tetragonal AlCrTaO6(100) slab (P4_2nm, No. 102), top layer 3 O, then AlCrTa / DFT-r2SCAN / μ_loc (topmost Cr atoms) 0.82 μB